First-principles data

We ran HSE06 hybrid DFT on K2Mo(BO3)2 (space group P-1) and found that its calculated band gap Eg is 1.7 eV.
When La5Si3N (space group I4/mcm) is calculated with HSE06 hybrid DFT, the calculated band gap Eg is 0.0 eV.
We ran HSE06 hybrid DFT on TiP₂O₇ (space group Pa-3) and found that its calculated band gap Eg is 4.6 eV.
When Ag₂SiF₆ (space group C2/m) is calculated with HSE06 hybrid DFT, the calculated band gap Eg is 4.6 eV.